Calculated properties

Within PBEsol, Al2PAs [P3m1] is found to have a wavenumber of the lowest-lying optical phonon at the Brillouin zone centre (negative if imaginary) of 82.76 cm-1. BaNa₂S₂ [P3̄m1] was studied in PBE, where its wavenumber of the lowest-lying optical phonon at the Brillouin zone centre (negative if imaginary) equals 96.36 cm-1. CuAl5 [P-3m1] (-1.5% uniaxial strain along [0001]) was studied in EAM (force field), where its wavenumber of the lowest-lying optical phonon at the Brillouin zone centre (negative if imaginary) equals 26.47 cm-1. HfMnCo [Imma] was studied in SevenNet-0 (machine-learned potential) (remark: not the ground state), where its wavenumber of the lowest-lying optical phonon at the Brillouin zone centre (negative if imaginary) equals 71.37 cm-1.